First-principles data

formula  case  theory  remark  quadrupole coupling C_Q of ¹⁷O [MHz]
amorphous InGaZnO4 of low density (5.53 g/cm³)  O atom (bonded to 2 In, 1 Ga and 1 Zn; 3.34 Å from the defect) at interstitial H (charge -1; as a hydroxyl; nearest metals In at 2.6 Å, Ga at 2.6 Å, Ga at 3.1 Å, In at 3.3 Å and Ga at 3.4 Å)  LAK on r²SCAN geometries  such values missed their lab check; a learned potential made the glass; metals trap two of the electrons, and in HSE06 such forms are almost never as stable as charge +1; the sign means little, as η is near 1  -2.53